DFT results

KGaGe in P63/mmc (on the lattice of KGaSi) was studied in DFT-LDA (remark: without LO-TO splitting), where its highest Γ-point phonon frequency equals 300 cm-1.

Ca2AuIn in P4/mmm was studied in r2SCAN meta-GGA (remark: without LO-TO splitting), where its highest Γ-point phonon frequency equals 191 cm-1.